First-principles data

We ran DFT (PBEsol) on the point defect Mn_Ge (site 1 of 3) in IrGe₄ [P3₁21, no. 152] (1/24 substitution) and found that its electronic DOS in a window of about ±0.4 eV centered on the Fermi energy is 0.303 states/eV per atom, its spin polarisation in the vicinity of the Fermi level is 2.67 %, its net spin magnetization integrated over the cell is 3.487 Bohr magnetons and its maximum spin magnetic moment on a single atom is 3.501 Bohr magnetons.